| compound | symmetry | system | functional | remark | result |
|---|---|---|---|---|---|
| ligand redistribution SiHCl(CH3)2(g) + AlH3(g) → SiH2ClCH3(g) + AlH2(CH3)(g) | - | - | ωB97M-V//ωB97X-D3(BJ) | not checked against measurements | heat of reaction ΔH at 298 K 8.5 kJ/mol; reaction Gibbs energy Δ_rG at 100 °C and 1 bar -0.9 kJ/mol; reaction Gibbs energy Δ_rG at 200 °C and 1 bar -3.1 kJ/mol; reaction Gibbs energy Δ_rG at 300 °C and 1 bar -5.1 kJ/mol; reaction Gibbs energy Δ_rG at 400 °C and 1 bar -7.1 kJ/mol |
| monoclinic HfO2 | P21/c, monoclinic | substitutional Sn impurity at the Hf site adjacent to a substitutional S impurity at the O site, minimum-energy configuration at every charge state | DD-r2SCAN | not checked against measurements | charge-state -2 relaxation volume, Fermi level pinned to the valence band edge 18.5 Å³; relaxation volume of the defect with charge -2, electron chemical potential at the CBM 16.0 Å³; slope of defect formation energy vs. (001) biaxial tensile strain, charge state -2, Fermi level at VBM -547 meV/%; formation energy change per unit tensile strain under [100] uniaxial stress, q = -2, E_F at the valence band maximum -171 meV/% |